First-principles data

DFT-LDA gives NbTaO₅ (Pm, #6) a calculated direct gap Eg,dir of 2.623 eV.

AM05 predicts that TiHf₂Te₆ (P-3m1, #164) has a density of states N(E) averaged over approximately EF ± 0.2 eV of 0.392 states/eV per atom.

revPBE gives AlNb₃N₄ (Pm-3m, #221) (remark: doubtful: it includes the strain energy of another functional's geometry) a heat of formation of -0.7 eV per atom.

DFT (PBE) gives Mn₂₃Tb₆P (Fm-3m, #225) a volume of 16 Å^3/atom.